Simulation summary

CoNiCu [P4/nmm, no. 129] was studied in DFT-PBEsol, where its polycrystalline shear wave velocity equals 3.089 km/s and its Debye temperature from elastic constants equals 467.4 K.
Zr2TiPt4Si4 [Immm] was studied in DFT-r2SCAN, where its polycrystalline shear wave velocity equals 2.946 km/s and its Debye temperature from elastic constants equals 388.3 K.
Within MACE-MPA-0 (machine-learned potential), Ti$_{12}$FeCo$_3$ [C2/m, no. 12] is found to have a polycrystalline shear wave velocity of 2.961 km/s and a Debye temperature from elastic constants of 403.2 K.
Cr$_9$Co$_2$Ir [Immm, no. 71] was studied in MACE-MPA-0 (machine-learned potential), where its polycrystalline shear wave velocity equals 3.238 km/s and its Debye temperature from elastic constants equals 470.6 K.
Rb$_8$Pt$_2$As$_3$P [Cm, no. 8] was studied in MACE-MPA-0 (machine-learned potential), where its polycrystalline shear wave velocity equals 1.065 km/s and its Debye temperature from elastic constants equals 103.6 K.
FePd2SeS [Ima2] was studied in PET-OMat-S (machine-learned potential), where its polycrystalline shear wave velocity equals 2.310 km/s and its Debye temperature from elastic constants equals 310.3 K.
Within DFT-r2SCAN, CuGa2PSeS [C2221] is found to have a polycrystalline shear wave velocity of 2.944 km/s and a Debye temperature from elastic constants of 358.8 K.
Within MACE-MPA-0 (machine-learned potential), HfZr2Co4Si4 [Imm2] is found to have a polycrystalline shear wave velocity of 3.865 km/s and a Debye temperature from elastic constants of 528.0 K.
Within MACE-MPA-0 (machine-learned potential), La4OsRhFe2Si8 [Cm] is found to have a polycrystalline shear wave velocity of 3.172 km/s and a Debye temperature from elastic constants of 394.2 K.
Within MACE-MPA-0 (machine-learned potential), Ba$_6$ScPbO$_2$ [Fm-3m, no. 225] is found to have a polycrystalline shear wave velocity of 1.647 km/s and a Debye temperature from elastic constants of 166.8 K.
SbAsN2O2 [P1] was studied in DFT-PBEsol, where its polycrystalline shear wave velocity equals 1.893 km/s and its Debye temperature from elastic constants equals 242.0 K.
Within MACE-MPA-0 (machine-learned potential), Ta10Nb2Ru3 [Cm] is found to have a polycrystalline shear wave velocity of 2.386 km/s and a Debye temperature from elastic constants of 309.8 K.
Within DFT-PBEsol, VFe4Pt5 [P4/mmm] is found to have a polycrystalline shear wave velocity of 2.762 km/s and a Debye temperature from elastic constants of 385.3 K.
tetragonal Cd4SeSTe2 [I-4, tetragonal] was studied in Stillinger-Weber (force field), where its polycrystalline shear wave velocity equals 2.136 km/s and its Debye temperature from elastic constants equals 228.2 K.
Within DFT-PBEsol, Nb$_2$Zr$_2$B$_3$ [C2/m, no. 12] is found to have a polycrystalline shear wave velocity of 3.958 km/s and a Debye temperature from elastic constants of 535.6 K.
Within DFT-PBEsol, AlNbO4 [C2/c] is found to have a polycrystalline shear wave velocity of 4.240 km/s and a Debye temperature from elastic constants of 669.5 K.
Hf$_4$Zr$_2$CO$_2$ [C2/m, no. 12] was studied in DFT-HSE06, where its polycrystalline shear wave velocity equals 2.596 km/s and its Debye temperature from elastic constants equals 345.0 K.
Within DFT-PBEsol, Zr$_3$TiTa$_2$Ge$_4$ [Amm2, no. 38] is found to have a polycrystalline shear wave velocity of 3.255 km/s and a Debye temperature from elastic constants of 414.9 K.
Within EAM (force field), FeCo$_4$Pd$_2$Pt$_3$ [Pmm2, no. 25] is found to have a polycrystalline shear wave velocity of 2.143 km/s and a Debye temperature from elastic constants of 306.2 K.
Zr$_6$C$_4$NO [C2/m, no. 12] was studied in DFT-r2SCAN, where its polycrystalline shear wave velocity equals 5.018 km/s and its Debye temperature from elastic constants equals 706.0 K.
CoPd4Ni3 [P3m1] was studied in DFT-r2SCAN, where its polycrystalline shear wave velocity equals 2.438 km/s and its Debye temperature from elastic constants equals 347.1 K.
CaIrFeGe$_2$ [I-4m2, no. 119] was studied in DFT-PBEsol, where its polycrystalline shear wave velocity equals 2.572 km/s and its Debye temperature from elastic constants equals 333.1 K.
TiPd$_3$Zn$_2$ [P4/mmm, no. 123] was studied in DFT-PBEsol, where its polycrystalline shear wave velocity equals 2.490 km/s and its Debye temperature from elastic constants equals 344.2 K.
Ru$_3$Rh [Imm2, no. 44] was studied in DFT-PBEsol, where its polycrystalline shear wave velocity equals 3.837 km/s and its Debye temperature from elastic constants equals 535.6 K.